* ordered In0.4Sc0.6N (C2/m, #12): PET-MAD-S 1.6 (machine-learned potential) Debye temperature ΘD from the average sound velocity 654.6 K
* CaCdF4 (Pmmn): PBE Debye temperature ΘD from the average sound velocity 371.4 K
* ordered In0.6Al0.4As (Imm2, #44): SevenNet-0 (machine-learned potential) Debye temperature ΘD from the average sound velocity 239.4 K
* SrZn3Cu2 (P6/mmm): PET-OMAD-S (machine-learned potential) Debye temperature ΘD from the average sound velocity 295.2 K
* Li2BrCl (P4/mmm): PET-MAD-S 1.6 (machine-learned potential) Debye temperature ΘD from the average sound velocity 330.1 K
* Zn5HgS6 (Pm): Stillinger-Weber (force field) Debye temperature ΘD from the average sound velocity 282.9 K
* MgCdIn4O8 (F-43m, #216): PBEsol Debye temperature ΘD from the average sound velocity 387.0 K
* LaCu2InO4 (C2/m, #12): PBE Debye temperature ΘD from the average sound velocity 284.9 K